DFT results

Formula, Symmetry, Theory, Result, experiment
monoclinic La6Au2N, "P21/c, monoclinic", DFT-r2SCAN, mass density 7.70 g/cc; decomposition energy ΔEd (compound minus competing phases) 20 meV per atom; cohesive energy Ec 4.68 eV per atom; total density of states (TDOS) at EF 0.85 per eV per atom, -
rhombohedral Ca6N2Te3, "R-3c, rhombohedral", r2SCAN+rVV10, mass density 4.00 g/cc; decomposition energy ΔEd (compound minus competing phases) -77 meV per atom; cohesive energy Ec 4.34 eV per atom, -
orthorhombic MgVO3, "Cmcm, orthorhombic", DFT-r2SCAN, mass density 2.95 g/cc; decomposition energy ΔEd (compound minus competing phases) -1 meV per atom; cohesive energy Ec 5.80 eV per atom, -
CaC2-type YC2, -, DFT-PBEsol, mass density 4.64 g/cc; decomposition energy ΔEd (compound minus competing phases) 87 meV per atom; total density of states (TDOS) at EF 0.25 per eV per atom, density 4.528 g/cm³ (CaC2 type)
NdPt3Ga2, P6/mmm, DFT-r2SCAN, mass density 13.39 g/cc; decomposition energy ΔEd (compound minus competing phases) -3 meV per atom; total density of states (TDOS) at EF 0.30 per eV per atom, -
Tb2CrSbO7, Imma, r2SCAN+U, mass density 7.52 g/cc; decomposition energy ΔEd (compound minus competing phases) -7 meV per atom, -
spinel ZnGa2O4, -, DFT-r2SCAN, mass density 6.15 g/cc; decomposition energy ΔEd (compound minus competing phases) -56 meV per atom; cohesive energy Ec 4.62 eV per atom, "density 6.08 g/cm³ (spinel, X-ray density)"
NZP (NaZr2(PO4)3), -, r2SCAN+rVV10, mass density 3.20 g/cc; decomposition energy ΔEd (compound minus competing phases) -36 meV per atom; cohesive energy Ec 6.19 eV per atom, "density 3.22 g/cm³ (single crystal, X-ray density, X-ray diffraction)"